DFT results

We ran SevenNet-0 (machine-learned potential) on ThAu2 in P6/mmm, #191 (external pressure of 6 GPa) and found that its lowest optical phonon frequency at Γ (imaginary shown as negative) is 45.38 cm^-1.
When wurtzite AlN in P63mc (+0.8% biaxial strain in the (10-10) plane) is calculated with LDA, the lowest optical phonon frequency at Γ (imaginary shown as negative) is 238.7 cm^-1 and the mean high-frequency relative permittivity is 4.440. Experimentally, unstrained AlN (P63mc) has an electronic permittivity of 4.6.
When PbMg5S2Se4 in Cm, #8 is calculated with MACE-MPA-0 (machine-learned potential), the lowest optical phonon frequency at Γ (imaginary shown as negative) is 17.14 cm^-1.
We ran PBEsol on SiCO4 in P2, #3 and found that its lowest optical phonon frequency at Γ (imaginary shown as negative) is 93.16 cm^-1.
When GaAlSb2 in Pmc21, #26 is calculated with MACE-MPA-0 (machine-learned potential), the lowest optical phonon frequency at Γ (imaginary shown as negative) is 44.56 cm^-1.
We ran SevenNet-l3i5+D3(BJ) (machine-learned potential) on AlNO4 in P3221, #154 and found that its lowest optical phonon frequency at Γ (imaginary shown as negative) is 81.74 cm^-1.
When GeSi3O8 in Cmmm (-3% biaxial strain in the (010) plane) is calculated with PET-MAD-S 1.6 (machine-learned potential), the lowest optical phonon frequency at Γ (imaginary shown as negative) is 188.8 cm^-1.
When BaHg2P2 in P-3m1, #164 is calculated with PET-OMat-S (machine-learned potential), the lowest optical phonon frequency at Γ (imaginary shown as negative) is 39.15 cm^-1.
When tetradymite-type Sb2SeTe2 in R-3m (+1.5% biaxial strain in the (0001) plane) is calculated with PET-OMat-S+D3(BJ) (machine-learned potential), the lowest optical phonon frequency at Γ (imaginary shown as negative) is 51.73 cm^-1.
We ran PET-MAD-S 1.6 (machine-learned potential) on Hf2CN in P4/mmm, #123 (-2.4% (001) biaxial strain, out-of-plane dimension fixed) and found that its lowest optical phonon frequency at Γ (imaginary shown as negative) is 140.5 cm^-1.
We ran Stillinger-Weber (force field) on CdHgSTe in P3m1, #156 (-0.5% [0001] uniaxial strain) and found that its lowest optical phonon frequency at Γ (imaginary shown as negative) is 55.81 cm^-1.
When SnWTe8 in P422 (on the lattice of TiWTe8) is calculated with PET-OMat-S (machine-learned potential), the lowest optical phonon frequency at Γ (imaginary shown as negative) is -48.83 cm^-1.